formula; case; functional; remark; spin-up minus spin-down electron count in the atom's Voronoi cell [electrons]
c-Si; pair made of an In substitutional and an interstitial C atom, charge 0, spin 1/2, about Cs symmetry, nucleus: Si with 4 Si at 2.33 to 2.36 Å, 3.16 Å from the atom with the most spin, mean of 2 alike; r²SCAN on HSE06 geometries; sensitive to the k-mesh; 0.036